| compound | space group | case | method | result |
|---|---|---|---|---|
| molybdenum cobalt boride (MoCo2B4) | - | film, in (001) orientation,, about 12 Å thick, with ruthenium in place of the outermost cobalt | DFT-r2SCAN | D(E) averaged from about 0.2 eV below to about 0.2 eV above EF 0.324 states/eV per atom |
| half-Heusler titanium nickel stannide | F-43m | - | DFT-PBEsol | E_form -0.59 eV per atom |
| Al2NP | C222 | Se dopant on a P site, biaxially strained by +0.8% in the ordered crystal's own (110) plane, 1 out of 8 | SevenNet-0 (machine-learned potential) | substitutional energy -0.60 eV |
| YNi2B2C | I4/mmm | (100) surface, 7.1 Å film | DFT-PBE | D(E) averaged from about 0.2 eV below to about 0.2 eV above EF 0.492 states/eV per atom |